DFT results

We ran r2SCAN+U on EuSnS2 [P21/c] and found that its θ_CW is 7.2 K. We ran r²SCAN on SrIrPtAl5 [No. 44] and found that its electric field gradient (EFG) V_zz at iridium nuclei is -4.58 ×10²¹ V/m² and its EFG asymmetry (Ir) is 0.54.